First-principles data

tetragonal HgCuAgSiS₄ [I4̄, No. 82]
functional: r2SCAN
remark: doubtful
harmonic mean of the directional hole effective masses: 0.440 m0

rhombohedral potassium yttrium niobium oxide KY₂NbO₆ [R3, No. 146]
functional: OFR2
remark: doubtful
harmonic mean of the directional hole effective masses: 2.547 m0

tetragonal YAsO₂F₂ [P4̄m2, No. 115]
functional: LDA
harmonic mean of the directional hole effective masses: 1.138 m0

hexagonal rubidium yttrium silver sulfide RbY₂AgS₄ [P6̄m2, No. 187]
functional: WC
harmonic mean of the directional hole effective masses: 1.482 m0

monoclinic silver thallium bismuth oxide Ag₃Tl₂BiO₆ [C2/m, No. 12]
functional: r2SCAN
harmonic mean of the directional hole effective masses: 2.350 m0
frequency of the highest optical mode at Γ in the computed cell: 537.8 cm-1

orthorhombic aluminum gallium arsenide Al₄GaAs₅ [Imm2, No. 44]
functional: optB88-vdW
harmonic mean of the directional hole effective masses: 0.213 m0

trigonal BeSrPH [P3m1, No. 156]
functional: r2SCAN
harmonic mean of the directional hole effective masses: 0.761 m0

MgSbSe2Br [C2/m]
functional: PBEsol
harmonic mean of the directional hole effective masses: 1.181 m0
isotropic shear modulus μ (Hill approximation): 19.99 GPa
VRH Young's modulus: 49.57 GPa
Poisson's ratio νH in the Hill approximation: 0.240
longitudinal acoustic velocity (polycrystalline average): 3.414 km s⁻¹

hexagonal francium lutetium sulfide FrLuS₂ [P6₃/mmc, No. 194]
functional: r2SCAN+D3(BJ)
harmonic mean of the directional hole effective masses: 0.656 m0

monoclinic thallium tin magnesium telluride Tl₂SnMg₂Te₄ [C2/m, No. 12]
functional: r2SCAN
harmonic mean of the directional hole effective masses: 0.311 m0

monoclinic calcium silver gold oxide Ca₂AgAuO₄ [C2/m, No. 12]
functional: MS0
harmonic mean of the directional hole effective masses: 0.766 m0

monoclinic La₄C₄S₃O [Cm, No. 8]
functional: LDA
harmonic mean of the directional hole effective masses: 2.203 m0

rhombohedral magnesium zinc selenide Mg₄ZnSe₅ [R3m, No. 160]
functional: PBEsol
harmonic mean of the directional hole effective masses: 0.453 m0
isotropic shear modulus μ (Hill approximation): 16.58 GPa
VRH Young's modulus: 44.81 GPa
elastic stiffness c11: 77.33 GPa
elastic stiffness c12: 38.17 GPa

tetragonal Rb₂SeCl₄I₂ [I4/m, No. 87]
functional: PBEsol
remark: doubtful
harmonic mean of the directional hole effective masses: 1.100 m0

Hf3ZrO8 [P-43m]
functional: LDA
remark: doubtful
harmonic mean of the directional hole effective masses: 1.203 m0

rhombohedral CaSrAsBr [R3m, No. 160]
functional: r2SCAN
harmonic mean of the directional hole effective masses: 0.679 m0

monoclinic Ga₂Li₂STe₃ [C2, No. 5]
functional: r2SCAN+D3(BJ)-ATM
harmonic mean of the directional hole effective masses: 0.428 m0

trigonal Zn₇MgS₅Se₃ [P3m1, No. 156]
functional: PBEsol
harmonic mean of the directional hole effective masses: 0.384 m0
isotropic shear modulus μ (Hill approximation): 28.95 GPa
VRH Young's modulus: 76.29 GPa
elastic stiffness c11: 111.7 GPa
elastic stiffness c12: 53.02 GPa

cubic barium scandium iron oxide Ba₂ScFeO₆ [Fm3̄m, No. 225]
functional: r2SCAN
remark: not the ground state; doubtful
harmonic mean of the directional hole effective masses: 1.332 m0

monoclinic AuNaRb₃ICl₂ [Pm, No. 6]
functional: r2SCAN+D3(BJ)-ATM
harmonic mean of the directional hole effective masses: 2.215 m0

rhombohedral SrBaSeTe [R3m, No. 160]
functional: SCAN
harmonic mean of the directional hole effective masses: 0.475 m0

rhombohedral HgPb₄S₃Se₂ [R3m, No. 160]
functional: AM05
harmonic mean of the directional hole effective masses: 0.378 m0

trigonal CdKSbBr₆ [P312, No. 149]
functional: SCAN+rVV10
remark: doubtful
harmonic mean of the directional hole effective masses: 4.561 m0

SnTaNbS6 [Cm]
functional: r2SCAN
harmonic mean of the directional hole effective masses: 0.217 m0

cubic francium cesium lead fluoride FrCsPb₂F₆ [Fm3̄m, No. 225]
functional: PBEsol
harmonic mean of the directional hole effective masses: 0.330 m0
isotropic shear modulus μ (Hill approximation): 17.68 GPa
VRH Young's modulus: 46.87 GPa
frequency of the highest optical mode at Γ in the computed cell: 418.2 cm-1
Poisson's ratio νH in the Hill approximation: 0.326
longitudinal acoustic velocity (polycrystalline average): 3.232 km s⁻¹

orthorhombic indium aluminum telluride InAlTe₃ [Cmc2₁, No. 36]
functional: r2SCAN+D3(BJ)
remark: doubtful
harmonic mean of the directional hole effective masses: 0.504 m0

GaAl2BN4 [I-4]
functional: r2SCAN
harmonic mean of the directional hole effective masses: 0.633 m0

Mg3ZnSi2O8 [P-3m1]
functional: PBEsol
remark: doubtful
harmonic mean of the directional hole effective masses: 1.907 m0

tetragonal B₄AsBi₃ [I4̄2m, No. 121]
functional: LDA
harmonic mean of the directional hole effective masses: 0.154 m0

rhombohedral ZnBe₃S₃Te [R3m, No. 160]
functional: r2SCAN
harmonic mean of the directional hole effective masses: 0.418 m0

orthorhombic potassium sodium iodide K₂NaI₃ [Immm, No. 71]
functional: TASK
harmonic mean of the directional hole effective masses: 1.550 m0

trigonal Y₃Cu₃SeS₅ [P31m, No. 157]
functional: PBEsol
harmonic mean of the directional hole effective masses: 0.281 m0
elastic stiffness c11: 65.26 GPa
elastic stiffness c12: 47.60 GPa
elastic stiffness c13: 52.03 GPa
elastic stiffness c33: 56.66 GPa